| compound | symmetry | system | theory | remark | result |
|---|---|---|---|---|---|
| tetragonal Fe1 Ti4 | I4/m | +1.6% biaxial strain in the (001) plane, other dimensions held | MACE-MPA-0 (machine-learned potential) | without LO-TO splitting | highest optical phonon frequency at Γ 217 1/cm |
| monoclinic Ag3 Zn2 | C2/m | - | optB88-vdW | - | calculated bandgap energy 0.00 eV |
| CsClF2 | Pnnm | - | r2SCAN+D3(BJ)-ATM | - | volume per atom 25.7 Å3/atom |
| VWAuPt | Pmmm | - | PBEsol | - | DOS within ~0.2 eV of E<sub>F</sub> 0.884 states/eV per atom; mean Fermi velocity ⟨v<sub>F</sub>⟩ 3.302 10⁵ m/s; polycrystalline shear modulus in the Voigt-Reuss-Hill approximation 118.6 GPa; aggregate Young's modulus Y (VRH) 309.7 GPa; direction-averaged ω<sub>p</sub> 5.157 eV; orientationally averaged ρλ figure of merit 8.331 10⁻¹⁶ Ω m² |
| rhombohedral Cr4 Se5 Te3 | R3 | - | r2SCAN | - | net magnetic moment μ 0.88 μB/atom |
| tetragonal Ag2 Mg1 Se4 Sn1 | I-42m | +1% biaxial strain in the (100) plane | HSEsol | without LO-TO splitting | highest optical phonon frequency at Γ 284 1/cm |
| orthorhombic Ca6 Ni3 Pd2 Rh1 | Immm | - | r2SCAN | doubtful: the k-mesh, or the interpolation on it, may be too coarse | a-axis lattice constant 4.873 angstrom; unit-cell edge length b 6.840 angstrom; c lattice constant 14.59 angstrom |
| Mg2AgAlSe4 | I-42m | +1.6% biaxial strain in the (001) plane | r2SCAN | - | lowest optical-branch frequency at the BZ center (negative for an imaginary mode) 48.20 1/cm; mean high-frequency relative permittivity 5.050; static refractive index n(0) averaged over directions 2.247; optical anisotropy Δn (n<sub>e</sub> − n<sub>o</sub>) -0.072 |
| Y2H2TeSe3 | Pm | - | r2SCAN+D3(BJ) | - | volume per atom 25.5 Å3/atom |
| trigonal Al2 Ca1 Ge2 O8 | P-3 | - | SCAN+rVV10 | - | E<sub>form</sub> -2.75 eV atom⁻¹ |
| monoclinic As2 Br1 C1 Cl1 Sr2 | Cm | - | r2SCAN | - | lowest optical-branch frequency at the BZ center (negative for an imaginary mode) 37.23 1/cm |
| tetragonal Au1 Mg4 Sn1 | I422 | - | PBEsol | - | volume per atom 21.8 Å3/atom |